Calculations on a fluorine-on-oxygen substitution neighboring a vacancy on the silicon sublattice in tetragonal HfSiO₄ in #141 (minimum-energy configuration at every charge state) with r²SCAN (remark: not checked against measurements) yield a lowest principal value of the elastic dipole (positive if it expands the crystal) (charge -3, Fermi level at the valence band top) of 10.9 eV, a middle principal value of the elastic dipole (positive if it expands the crystal) (charge -3, Fermi level at the valence band top) of 12.6 eV and a highest principal value of the elastic dipole (positive if it expands the crystal) (charge -3, Fermi level at the valence band top) of 19.7 eV.

With r²SCAN-D4//PBE0-D3(BJ), we obtain for the gas-phase reaction GaI3 + HF → GaFI2 + HI a reaction enthalpy at 298 K of 40.2 kJ/mol.